{"formula": "BaTe₂Tl₂", "sg": "R3̄m", "xc": "r2SCAN+rVV10", "volume per atom [Å^3/atom]": 38.2}
{"formula": "MoS₄Ta", "sg": "Pm", "xc": "r2SCAN meta-GGA", "volume per atom [Å^3/atom]": 19.5}